Calculated properties

Calculations on GaTi$_{4}$C$_{2}$Se (P$\bar{6}$m2) with r²SCAN yield a density of states N(E) averaged over approximately E$_{F}$ ± 0.2 eV of 0.259 states/eV per atom.
With HSE06, we obtain for the (100) AlZn$_{2}$SrSi surface (I4mm) (8.5 Å thick layer) a density of states N(E) averaged over approximately E$_{F}$ ± 0.2 eV of 0.341 states/eV per atom.
With HSE06, we obtain for a (010) slab of AgPd$_{5}$ (roughly 12 Å in thickness, outermost Pd sites occupied by Au) a density of states N(E) averaged over approximately E$_{F}$ ± 0.2 eV of 0.530 states/eV per atom.
With PBEsol, we obtain for Sc$_{2}$Sb (P4/nmm) a density of states N(E) averaged over approximately E$_{F}$ ± 0.2 eV of 0.875 states/eV per atom.
Calculations on Co$_{3}$Cr (P6$_{3}$/mmc) with r²SCAN (remark: doubtful) yield a density of states N(E) averaged over approximately E$_{F}$ ± 0.2 eV of 0.730 states/eV per atom, a spin polarization near the Fermi level of -58.59 % and a largest local magnetic moment (spin contribution) of 2.595 μ_B.
With N12, we obtain for RhCuLaGe$_{2}$ (I$\bar{4}$m2) a density of states N(E) averaged over approximately E$_{F}$ ± 0.2 eV of 0.724 states/eV per atom.
Calculations on the (010) surface of SrRhBi (P21/m) (11.3 Å film) with HSEsol yield a density of states N(E) averaged over approximately E$_{F}$ ± 0.2 eV of 0.466 states/eV per atom.
Calculations on the (11-20) surface of Ni2CuAl5 (R3m) (6.9 Å film) with r²SCAN+rVV10 yield a density of states N(E) averaged over approximately E$_{F}$ ± 0.2 eV of 0.531 states/eV per atom.
With rVV10, we obtain for a two-dimensional structure of TiZr$_{2}$HfTe$_{8}$ (P2/m) (1 ML) (remark: doubtful) a density of states N(E) averaged over approximately E$_{F}$ ± 0.2 eV of 0.282 states/eV per atom.
Calculations on the (100) PtRhGe$_{2}$ surface (Pmn2$_{1}$) (9.1 Å thick layer) with r²SCAN yield a density of states N(E) averaged over approximately E$_{F}$ ± 0.2 eV of 0.454 states/eV per atom.
With r²SCAN, we obtain for a (110) slab of Ir$_{2}$Sc$_{3}$Mg (~9 Å thick, indexed on the ordered crystal's axes) (remark: doubtful) a density of states N(E) averaged over approximately E$_{F}$ ± 0.2 eV of 0.817 states/eV per atom.
With r²SCAN+SOC, we obtain for the (110) AlWTaTi surface (F$\bar{4}$3m) (4.5 Å thick layer) a density of states N(E) averaged over approximately E$_{F}$ ± 0.2 eV of 1.067 states/eV per atom.